* first intermediate in the aqueous cleavage of the Si-N bond of Si(NHSiH3)2(OH)-NHSiH3 (a cluster model of silicon nitride) by OH⁻ with N(CH3)4⁺, 3 further explicit waters, etchant at 1 mol/L, its parts already together, associative path; at this point: adduct: B3LYP-D4/C-PCM silicon–nitrogen separation along the bond to the leaving group 1.755 Å
* gas-phase reaction InH2(NEtMe) → InH3 + MeN=CHMe: ωB97M-V//PBE0-D3(BJ) (remark: not checked against measurements) ΔH^‡(298 K), single step 128.1 kJ mol⁻¹, one-step Gibbs energy of the transition state relative to the reactants at 298 K and 1 bar 129 kJ mol⁻¹, one-step Gibbs energy of the transition state relative to the reactants at 500 K and 1 bar 129 kJ mol⁻¹, one-step Gibbs energy of the transition state relative to the reactants at 700 K and 1 bar 129 kJ mol⁻¹